According to GAM, the neutral helium interstitial (He_{i}) in Ba-Cu-Zn-Sn compound Ba2CuZn3Sn4 in P-4m2, no. 115 (supercell size: 30 atoms) has an electronic density of states near the Fermi level (within about 0.4 eV) of 0.317 states/eV per atom.

According to HISS, a neutral platinum antisite on the lanthanum site (Pt_{La}) in La-Pt-In compound La3Pt2In3 in P-62m, no. 189 (supercell size: 24 atoms) has an electronic density of states near the Fermi level (within about 0.4 eV) of 0.516 states/eV per atom.

At the r2SCAN+D3(BJ)-ATM+SOC level, phosphorus-site chlorine (Cl_{P}) (site 2 of 7) in TaNbMo5P7 (tantalum niobium molybdenum phosphide) in P3m1, no. 156 (sublattice concentration 1/21) shows an electronic density of states near the Fermi level (within about 0.4 eV) of 0.442 states/eV per atom.

At the DFT-PBEsol level, the Al-Pt-Pd compound AlPt13Pd2 in P4/mmm, no. 123 (far configuration) shows an electronic density of states near the Fermi level (within about 0.4 eV) of 1.252 states/eV per atom and a pair interaction energy (negative = attractive) of 0.074 eV.